DFT results

Formula & Space group & System & Method & Remark & Result \\
\hline
SrV2O4Se2 & P1, triclinic & - & r²SCAN & - & atomic volume 17.0 Å3/atom \\
Ni2FeSbO6 & R3, rhombohedral & (01-12) slab & r²SCAN & may be polar & specific surface energy 1.38 J/m² \\
InTaN & P-3, trigonal & - & r²SCAN & - & atomic volume 16.2 Å3/atom \\
MnFeAl2 & I4/mmm & - & r²SCAN & - & formation enthalpy -0.29 eV/atom \\
SrCuAsF7 & P-1, triclinic & - & r²SCAN & - & atomic volume 13.9 Å3/atom \\
SrZn2AsP & P3m1, trigonal & - & r²SCAN & - & atomic volume 21.4 Å3/atom \\
HfC2O5 & P-1, triclinic & - & r2SCAN+rVV10 & - & formation enthalpy -2.13 eV/atom \\
SrCu3SbO5 & P2221, orthorhombic & - & r²SCAN & - & theoretical Eg^dir 0.19 eV \\
SrRu2O4 & I4/mmm & - & r²SCAN & - & formation enthalpy -1.59 eV/atom \\
MnNi2 & Immm, orthorhombic & - & r²SCAN & - & spin-spiral stabilization energy relative to the most stable collinear configuration 0.0 meV per magnetic atom; twist rate of the spin spiral 0 ° per nm; deviation from collinearity of the nearest mutually rotated spins in the spin spiral 0.00 degrees \\
Cr5CoGa2 & P4/mmm, tetragonal & - & r²SCAN & - & crystal density 7.28 g/cm^3; energy above the convex hull of competing phases 35 meV atom⁻¹; cohesion energy 3.53 eV/atom; electronic DOS g(EF) 0.29 per eV per atom \\
Ti4Fe3RuRh3Sn4 & P-43m & double counting: fixed, bands: r2scan, kelvin: 600 & r2SCAN+DMFT at 600 K with a fixed double counting, paramagnetic & - & paramagnetic DMFT band gap 0.0 eV; largest long-lived local moment of the paramagnet along a single axis from dynamical mean-field theory 0.74 Bohr magnetons; max. local √⟨m_z²⟩ (DMFT) 1.80 Bohr magnetons \\
Cr2VTe3 & P63/mcm, hexagonal & - & r2SCAN+rVV10 & - & theoretical band-gap energy 0.00 eV \\
Li2SrCr2Se5 & P3, trigonal & - & r²SCAN & the magnetic order is undecided & largest local moment 2.98 Bohr magnetons; saturation magnetic polarisation Js 0.33 T; magnetic energy difference ΔE = E_other − EFM (lowest-energy other order) 0.0 meV per magnetic atom \\
Hf3V2O8 & P2/c, monoclinic & - & r²SCAN & - & shear modulus 75 GPa; Young's modulus of elasticity 196 GPa \\
Co3Ga2 & R-3m & - & r2SCAN+rVV10 & - & theoretical band-gap energy 0.00 eV \\